{"formula": "amorphous InGaZnO4 (cooled at 3 K/ps)", "case": "O atom (bonded to 1 In, 1 Ga and 2 Zn; 3.02 Å from the defect) at an O vacancy holding one H (charge -1; as H on metal; the missing O was bonded to 1 In and 2 Ga; nearest metals Ga at 1.6 Å, In at 1.6 Å, Ga at 2.2 Å, In at 3.1 Å and Ga at 3.6 Å)", "xc": "r2SCAN", "remark": "such values missed their lab check; a learned potential made the glass; metals trap two of the electrons, and in HSE06 such forms are almost never as stable as charge +1", "¹⁷O NMR quadrupolar coupling parameter C_Q [MHz]": 3.50, "quadrupole asymmetry parameter η": 0.68}